crystal & case & method & remark & calculated mean energy of the second-lowest minority-spin Sb p level in the gap (above the valence band edge) [eV] & calculated bottom of the second-lowest minority-spin Sb p level in the gap (above the valence band edge) [eV] & calculated top of the second-lowest minority-spin Sb p level in the gap (above the valence band edge) [eV] & filling of the second-lowest minority-spin Sb p level in the gap [%] & share on Sb of the second-lowest minority-spin Sb p level in the gap [%] \\
\hline
4H-SiC (P63mc) doped with antimony to 3.0×10²¹ cm⁻³ (6.25% of the carbon sites) & periodic array of neutral dopants, site beside 4 Si (hexagonal), at the undoped r2SCAN lattice, site symmetry 3m, no spin-orbit coupling & DFT-r2SCAN & not checked against measurements; another form is close in energy, and other methods may prefer it; the valence band edge is ill-defined & 1.33 & 1.03 & 1.85 & 95 & 43 \\